Computed values

compound, symmetry, system, functional, theoretical electronic band gap [eV], measured
InAlO3, Imma, -, DFT-PBE, 1.69, -
ferroelectric lithium tantalate, R3c, uniaxial [11-20] strain of +0.75%, DFT (r2SCAN), 4.33, unstrained LiTaO3 (R3c): band gap 4.7 eV
BiNbSe4, P2/m, +4.5% (100) biaxial strain, DFT (LDA), 0.00, -
tetragonal barium titanate, -, -, HSEsol, 3.21, band gap 3.2 eV (tetragonal)
Bi2AsSb3Se4Te5, -, "2D sheet, +2.4% uniaxial strain along the shortest lattice vector", DFT (LDA), 0.42, -
hexagonal diamond (carbon), -, -, PBE0@PBE, 5.05, C (adamantine): band gap 5.6 eV (300 K)
cubic perovskite cesium lead bromide, -, -, HSE06+D3(BJ), 2.09, -
SrBi3, Pm-3m, -, DFT (LDA), 0.00, "band gap 0 eV (L1_2, a metal, no gap)"